Computed values

DFT-HSE06 predicts that the (110) surface of Mg2ZnS2Se in Cmc21 (18.0 Å film) has an average nearest-neighbour interatomic distance of 2.384 Å, a vertical distance between the film's topmost and bottommost nuclei of 16.51 Å and a smallest interatomic separation of 2.255 Å.
DFT-HSE06 gives the Mg3N2(10-10) surface in P6_3/mmc, No. 194 (t_film = 9.0 Å) an average nearest-neighbour interatomic distance of 2.040 Å, a vertical distance between the film's topmost and bottommost nuclei of 7.750 Å and a smallest interatomic separation of 1.926 Å.
DFT-r2SCAN gives the (001) surface of Mo3Ge2Si4 in I4/mmm (11.9 Å film) an average nearest-neighbour interatomic distance of 2.559 Å, a vertical distance between the film's topmost and bottommost nuclei of 10.40 Å and a smallest interatomic separation of 2.475 Å.
DFT-r2SCAN predicts that the IrRhZnSn(110) surface in F-43m, No. 216 (t_film = 6.6 Å) has an average nearest-neighbour interatomic distance of 2.635 Å, a vertical distance between the film's topmost and bottommost nuclei of 4.714 Å and a smallest interatomic separation of 2.573 Å.
DFT-HSE06 gives the La2WN4(010) surface in Fddd, No. 70 (t_film = 8.0 Å) an average nearest-neighbour interatomic distance of 2.022 Å, a vertical distance between the film's topmost and bottommost nuclei of 7.279 Å and a smallest interatomic separation of 1.862 Å.
DFT-PBEsol predicts that a (10-10) surface slab of Zr3CoNi2Al3 (roughly 12 angstroms thick, using the ordered phase's crystallographic axes, outermost nickel atoms replaced by palladium) has an average nearest-neighbour interatomic distance of 2.525 Å, a thickness t measured between outermost atomic centres of 10.33 Å and a nearest-neighbour distance from a substitution site to the rest of the slab of 2.569 Å.
r²SCAN+D3(BJ) gives a two-dimensional (2D) nanosheet of WMoS4 in Cmm2, No. 35 (4-layer stack) an average nearest-neighbour interatomic distance of 2.400 Å, a thickness t measured between outermost atomic centres of 21.96 Å and an average layer spacing d_avg of 6.281 Å.
DFT-HSE06 predicts that the anatase TiO2(101) surface (t_film = 10.5 Å) has an average nearest-neighbour interatomic distance of 1.854 Å, a vertical distance between the film's topmost and bottommost nuclei of 9.270 Å and a smallest interatomic separation of 1.766 Å.
DFT-r2SCAN gives the (010) surface of Ba2Zn2Al in C2/m (7.4 Å film) an average nearest-neighbour interatomic distance of 2.824 Å, a vertical distance between the film's topmost and bottommost nuclei of 8.145 Å and a smallest interatomic separation of 2.413 Å.
DFT-r2SCAN predicts that the (001) surface of AgZn4 in C2/m (11.6 Å film) has an average nearest-neighbour interatomic distance of 2.585 Å, a vertical distance between the film's topmost and bottommost nuclei of 9.608 Å and a smallest interatomic separation of 2.465 Å.
DFT-HSE06 predicts that the CdZn4Se4Te(010) surface in Imm2, No. 44 (t_film = 8.2 Å) has an average nearest-neighbour interatomic distance of 2.467 Å, a vertical distance between the film's topmost and bottommost nuclei of 6.924 Å and a smallest interatomic separation of 2.414 Å.
DFT-r2SCAN predicts that the (110) surface of Cd2OTe in I-42d (4.1 Å film) has an average nearest-neighbour interatomic distance of 2.265 Å, a vertical distance between the film's topmost and bottommost nuclei of 3.494 Å and a smallest interatomic separation of 2.101 Å.
DFT-r2SCAN predicts that the BaNi2Ge(10-10) surface in P6_3/mmc, No. 194 (t_film = 10.7 Å) has an average nearest-neighbour interatomic distance of 2.516 Å, a vertical distance between the film's topmost and bottommost nuclei of 9.703 Å and a smallest interatomic separation of 2.332 Å.
DFT-PBEsol predicts that a (110) surface slab of Co2GaAl (~8 Å thick, outermost Al replaced by In) has an average nearest-neighbour interatomic distance of 2.414 Å, a thickness t measured between outermost atomic centres of 7.074 Å and a nearest-neighbour distance from a substitution site to the rest of the slab of 2.580 Å.
DFT-r2SCAN gives the (100) surface of YPt2Si in Pnma (7.3 Å film) an average nearest-neighbour interatomic distance of 2.547 Å, a vertical distance between the film's topmost and bottommost nuclei of 5.858 Å and a smallest interatomic separation of 2.405 Å.
r²SCAN+D3(BJ) predicts that a sheet of Pd3NiSe8 in C2/m (2 layers) has an average nearest-neighbour interatomic distance of 2.435 Å, a thickness t measured between outermost atomic centres of 7.694 Å and an average layer spacing d_avg of 4.994 Å.
DFT-PBEsol gives a (100) surface slab of HfRhSi (~13 Å thick, outermost Hf replaced by Ti) an average nearest-neighbour interatomic distance of 2.484 Å, a thickness t measured between outermost atomic centres of 11.85 Å and a nearest-neighbour distance from a substitution site to the rest of the slab of 2.493 Å.
DFT-r2SCAN gives the PtNi6Zn2(100) surface in C2/m, No. 12 (t_film = 15.1 Å) an average nearest-neighbour interatomic distance of 2.450 Å, a vertical distance between the film's topmost and bottommost nuclei of 13.93 Å and a smallest interatomic separation of 2.332 Å.
DFT-r2SCAN gives the Sc3SeS2(001) surface in Immm, No. 71 (t_film = 22.2 Å) an average nearest-neighbour interatomic distance of 2.596 Å, a vertical distance between the film's topmost and bottommost nuclei of 20.69 Å and a smallest interatomic separation of 2.570 Å.
DFT-r2SCAN gives the ThNiPb(110) surface in F-43m, No. 216 (t_film = 9.3 Å) an average nearest-neighbour interatomic distance of 2.673 Å, a vertical distance between the film's topmost and bottommost nuclei of 7.410 Å and a smallest interatomic separation of 2.553 Å.
DFT-PBEsol predicts that the GdPdSb2(100) surface in P4/nmm, No. 129 (t_film = 8.8 Å) has an average nearest-neighbour interatomic distance of 2.802 Å, a vertical distance between the film's topmost and bottommost nuclei of 7.269 Å and a smallest interatomic separation of 2.614 Å.
DFT-r2SCAN gives the Rh3Ni2CuAl6(001) surface in C2/m, No. 12 (t_film = 18.7 Å) an average nearest-neighbour interatomic distance of 2.510 Å, a vertical distance between the film's topmost and bottommost nuclei of 16.83 Å and a smallest interatomic separation of 2.430 Å.
r²SCAN+rVV10 predicts that a two-dimensional (2D) nanosheet of SnBr2 in P-3m1, No. 164 (2-layer stack) has an average nearest-neighbour interatomic distance of 2.997 Å, a thickness t measured between outermost atomic centres of 9.775 Å and an average layer spacing d_avg of 6.405 Å.
DFT-r2SCAN predicts that the VMo2CrN4(11-20) surface in P3m1, No. 156 (t_film = 5.5 Å) has an average nearest-neighbour interatomic distance of 1.963 Å, a vertical distance between the film's topmost and bottommost nuclei of 4.182 Å and a smallest interatomic separation of 1.849 Å.
DFT-r2SCAN predicts that the NiAs-type IrSb(11-20) surface (t_film = 8.0 Å) has an average nearest-neighbour interatomic distance of 2.610 Å, a vertical distance between the film's topmost and bottommost nuclei of 6.437 Å and a smallest interatomic separation of 2.549 Å.
DFT-r2SCAN predicts that the Cu2SnSSe2(110) surface in Cmc2_1, No. 36 (t_film = 11.8 Å) has an average nearest-neighbour interatomic distance of 2.337 Å, a vertical distance between the film's topmost and bottommost nuclei of 10.20 Å and a smallest interatomic separation of 2.181 Å.
DFT-r2SCAN gives the CdZn4S3Se2(100) surface in I-4m2, No. 119 (t_film = 7.8 Å) an average nearest-neighbour interatomic distance of 2.346 Å, a vertical distance between the film's topmost and bottommost nuclei of 6.623 Å and a smallest interatomic separation of 2.277 Å.
DFT-r2SCAN predicts that the Ir3RhAl4(100) surface in I4/mmm, No. 139 (t_film = 6.3 Å) has an average nearest-neighbour interatomic distance of 2.550 Å, a vertical distance between the film's topmost and bottommost nuclei of 4.391 Å and a smallest interatomic separation of 2.511 Å.
DFT-PBEsol gives the (11-20) surface of InSbTe2 in R3m (4.3 Å film) an average nearest-neighbour interatomic distance of 2.876 Å, a vertical distance between the film's topmost and bottommost nuclei of 2.422 Å and a smallest interatomic separation of 2.785 Å.
DFT-r2SCAN predicts that the (100) surface of La2Sc2Bi2P in I4/mmm (12.1 Å film) has an average nearest-neighbour interatomic distance of 2.783 Å, a vertical distance between the film's topmost and bottommost nuclei of 10.37 Å and a smallest interatomic separation of 2.435 Å.
r²SCAN+D3(BJ) predicts that a sheet of HfSTe in P3m1 (3 layers) has an average nearest-neighbour interatomic distance of 2.656 Å, a thickness t measured between outermost atomic centres of 15.73 Å and an average layer spacing d_avg of 6.189 Å.
DFT-r2SCAN predicts that the TaNbN(10-10) surface in P-3m1, No. 164 (t_film = 10.7 Å) has an average nearest-neighbour interatomic distance of 2.125 Å, a vertical distance between the film's topmost and bottommost nuclei of 9.346 Å and a smallest interatomic separation of 2.038 Å.